Within r²SCAN, a CsCl-type BeNi(110) slab (9.1 Å film) is found to have a workfunction of 5.20 eV.

Within GGA-PBEsol, a PtCuAl4(11-20) slab in R-3m (4.1 Å film) is found to have a workfunction of 4.56 eV.

A (001) thin film of SnSb (about 9 Å thick, with Y for the outermost Sn) was studied in GGA-PBE, where its workfunction equals 4.02 eV.

a FeCo2(11-20) slab in P-6m2 (6.1 Å film) was studied in r²SCAN, where its workfunction equals 4.30 eV.